Simulation summary

1. tetragonal ZnCdMg2O4 (space group No. 123), +2% biaxial strain in the (110) plane, other dimensions held: LAK computed smallest direct gap 2.877 eV
2. SnSe, 2D slab, -0.75% biaxial strain in its plane: HSE06@PBE E_vac − E_VBM 4.39 eV
3. trigonal Sn3TeSe5 (space group No. 156): DFT-LDA mean density of states in a window of roughly ±0.2 eV centred on EF 0.210 states/eV per atom
4. hexagonal SnAg (space group No. 187), on the lattice of AgAl: r²SCAN lowest optical phonon frequency at Γ (imaginary shown as negative) 97.93 cm⁻¹
5. orthorhombic GaFe2 (space group No. 65): GGA-PBEsol magnetic moment 0.00 μB per atom
6. Ga2AlPAs2 (space group P3m1), +1.5% biaxial strain in the (11-20) plane, other dimensions held: r²SCAN lowest optical phonon frequency at Γ (imaginary shown as negative) 61.88 cm⁻¹
7. orthorhombic AlFeCo2 (space group No. 65), Cmmm order with 67% unlike pairs: DFT-LDA (remark: doubtful: it includes the strain energy of another functional's geometry) energy relative to the Cmmm ordering with 50% unlike pairs -17.08 meV atom⁻¹
8. tetragonal AlGa3In4N8 (space group No. 81): MACE-MPA-0 (machine-learned potential) bulk modulus B 133 GPa
9. GaInS2, 2D slab: PBE0@PBE (remark: doubtful) electron affinity (EA) 3.78 eV
10. tetragonal ZrHf3O8 (space group No. 115), at 12 GPa: PBE0 computed smallest direct gap 6.845 eV
11. orthorhombic WHfO4 (space group No. 65): r²SCAN volume per atom 11.9 Å³ per atom
12. rhombohedral Al5Ni2 (space group No. 166), +1.6% biaxial strain in the (0001) plane: GGA-PBE mean density of states in a window of roughly ±0.2 eV centred on EF 0.393 states/eV per atom
13. rock-salt ScS (space group Fm-3m): GGA-PBE (remark: without LO-TO splitting) highest Γ-point phonon frequency 304 cm⁻¹
14. cubic PtZrGe (space group No. 216): GGA-PBE bulk modulus B 145 GPa
15. orthorhombic Fe5Pt (space group No. 65): GGA-PBE volume per atom 12.6 Å³ per atom
16. Y2InGa5 (space group I4/mmm): GGA-PBE elastic modulus C44 31.25 GPa, Poisson's ratio νH in the Hill approximation 0.284, isotropic aggregate VP 4.053 km/s, shear sound speed (polycrystalline) 2.226 km/s, Debye characteristic temperature from elastic data 269.4 K